Computed values

* 0.25 ML O(hcp)/Ru(0001) in the (2×2) phase, bis(ethylcyclopentadienyl)ruthenium adsorbed on a full inhibitor layer of (dimethylamino)trimethylsilane (bound by SiMe3(NMe2) → SiC3H9* + C2H6N*; 1.1 per nm²), supercell area of 1.76 nm²: r2SCAN+rVV10 shortest distance from the molecule's Ru to an inhibitor's H 3.02 Å, height of the precursor's Ru above the undisturbed layer's top heavy atom 1.3 Å, net Bader charge of the adsorbed molecule 0.00 e